methylated a-SiO2 slab modeling SiOCH, bearing 2.8 Si-CH3 groups and 1.4 OH groups per nm², reaction C-H* + RuO4 → C-(RuO4·H)* at a full inhibitor layer of 1,3-dimethylimidazol-2-ylidene (bound by IMe + H* → C5H9N2*; 0.7 per nm²), 1.45 nm² periodic slab, gas held at 10 Pa; transition-state theory on HSE06-D3(BJ)//r2SCAN+rVV10 (remark: not checked against measurements; an unconfirmed saddle; one patch of a glass that a learned potential made; the product can fall back, so it assumes a further step that takes 1 s; the slab may have a lower form; with estimated vibrations); log10 of the net rate per site in s⁻¹ at 150 °C, ignoring competing reactions: -7.1; log10 of the net rate per site in s⁻¹ at 250 °C, ignoring competing reactions: -5.7; log10 of the net rate per site in s⁻¹ at 350 °C, ignoring competing reactions: -4.8